DFT results

Compound  Space group  System  Functional  Formation energy with the Fermi level at midgap [eV]
Zn4P6ON12  I-43m  interstitial N, in equilibrium with the phases into which the crystal would decompose  r2SCAN with HSE06 band edges  3.83